DFT results

PBEsol ΔSCF on r2SCAN+rVV10 geometries run on clean α-Al2O3(0001) slab, surface Al atom (bonded to 3 O, and to N of the adsorbate; 0.3 Å above the adsorbate-free surface's top heavy atom) beside intact adsorbed SiH2(NMe2)2, coverage 0.73 per nm² (remark: its lab check passed, but had no case like this; partly dissociated, with a bond stretched by over 18%; a bond of the surface opens) finished: Al 2p3/2 chemical shift referenced to the substrate's own Al 2p3/2 line = -0.73 eV